Calculated properties

r2SCAN+rVV10 predicts that perovskite KTaO3 ((110) film at +2% biaxial strain, space group Cmm2) (remark: not checked against measurements) has a strain energy relative to the unstrained cell of 53.7 meV per formula unit and a mean of the two in-plane principal stresses (tension taken as positive) of 6.2 GPa.
PBEsol gives the 8-formula-unit SrTiO3 perovskite supercell with 4 Ba substituted for Sr (one quasi-random cell, (111) film at 0% biaxial strain, space group Cc) (remark: not checked against measurements; for one orientation of the dopants) a strain energy relative to the unstrained cell of -0.1 meV per formula unit and a mean of the two in-plane principal stresses (tension taken as positive) of -0.1 GPa.